compound; symmetry; system; functional; remark; result
AgZnInTe3; Cm; -; a search for surface states (r²SCAN+rVV10); "may differ on a face or cut of like energy; a narrow gap among heavy atoms, without spin-orbit coupling"; "theoretical energy depth to which empty surface states extend into the bandgap 0.00 eV; theoretical intrusion of filled surface bands into the bulk gap 0.00 eV; theoretical combined extension of occupied and unoccupied surface states into the gap 0.00 eV"
Gd8Ta7ReO32; C2; -; r²SCAN; -; "rigidity modulus 74 GPa; modulus of elasticity 194 GPa"
ZnBe4Se5; C2; -; r²SCAN+rVV10; -; ΔH_f -0.91 eV atom⁻¹
CoNb8O9; Pmmm; -; r²SCAN; -; ΔH_f -2.10 eV atom⁻¹
KGe4Nb16Te16; P4/m; -; r²SCAN+rVV10; -; ΔH_f -0.61 eV atom⁻¹
Ba2PtH4; Pnma; (110) slab; r²SCAN+rVV10; -; E_surf 0.66 J/m^2
Hf3Sn2B4; P-6m2; -; GGA-PBEsol; -; volume 14.0 Å^3/atom
KCu5S3; C2/c; -; r²SCAN; -; theoretical bandgap energy 0.00 eV